Simulation summary

compound  functional  result
fcc Pt (100)/tetragonal SrHCl (001) stack  r²SCAN+rVV10  shortest distance across 2.44 Å; interface dipole 1.26 eV
hexagonal Nb5N6 (0001)/hexagonal LiO (0001) stack  r²SCAN+rVV10  shortest distance across 1.82 Å; interface dipole 0.439 eV
trigonal GaAsO4 (01-12)/trigonal GeO2 (01-11) stack, coincidence cell 2  r²SCAN+rVV10  shortest distance across 1.76 Å
orthorhombic PdSi (101)/cubic ZnS (110) stack, coincidence cell 2  r²SCAN+rVV10  shortest distance across 2.25 Å; interface dipole -0.298 eV